Calculated properties

PtCu2, (001) film, about 11 Å thick
functional: vdW-DF-cx
theoretical band gap: 0.00 eV